DFT results

Formula, Symmetry, Functional, Density [g/cm³], E_hull (compound itself excluded from the hull) [meV/atom], Crystal binding energy relative to isolated atoms [eV/atom]
tetragonal Pt5SeS4, P4_2/m, r²SCAN, 10.21, 11, 4.78